First-principles data

Q: What does DFT-HSE06 give for a F–Y defect pair (FO–YHf) in o-HfO<sub>2</sub> (Pca2<sub>1</sub>) (charge -1, spin 1/2, on the O site with 3 Hf at a mean 2.10 Å, about C1 symmetry, nucleus: Hf with 7 O at 2.06 to 2.25 Å, 3.15 Å from the atom with the most spin) (remark: hardly checked against measurements for such a metal; this charge is never the stable one; the electron may be partly the host's own; the orbital term is left out, and may be large; the isotropic part lacks core polarization)?
A: The isotropic ¹⁷⁷Hf hyperfine coupling a is -3.01 MHz and the axial ¹⁷⁷Hf hyperfine coupling b (A∥ = a + 2b) is 8.36 MHz.

Task: estimate the DD-r2SCAN result for C on O's site in HfZrO4 (Pc) (on the O site with 2 Hf + 2 Zr neighbours at a mean 2.19 Å, net spin 1 μB at charge +5 and 0 μB at charge +4) (remark: it has rearranged away from the named sites; one charge is never the lowest (negative U); an unsure charge correction; a lower structure may be missing).
Answer: mass-weighted displacement ΔQ between the charge states (+5/+4) 2.37 amu^½ Å and largest displacement of an atom between the charge states (+5/+4) 0.21 Å

Q: What does PBEsol on HSE06 geometries give for Ni on the Zn site (NiZn) in zincite (ZnO) (charge 0, spin 1, about Cs symmetry, nucleus: O with 3 Zn at 1.96 to 1.97 Å and 1 Ni at 1.99 Å, 1.99 Å from the atom with the most spin)?
A: The quadrupole coupling eQVzz/h of ¹⁷O is 0.44 MHz and the net spin on the atom (in its Voronoi cell) is 0.102 electrons.

Task: estimate the PBEsol on HSE06 geometries result for a C–S defect pair (CO–SO) in α-quartz SiO<sub>2</sub> (P3<sub>2</sub>21) (+1 charge state, S = 1/2, symmetry close to C1).
Answer: net spin on all the C atoms 0.66 electrons, net spin on all the O atoms 0.13 electrons, net spin on all the S atoms 0.13 electrons and net spin on all the Si atoms 0.08 electrons